Task: estimate the r2SCAN+D4 result for Be2Si2PBi3 (C2).
Answer: calculated minimum direct energy gap 0.584 eV

Task: estimate the SOGGA result for CoMnO3 (R3).
Answer: calculated bandgap energy 0.00 eV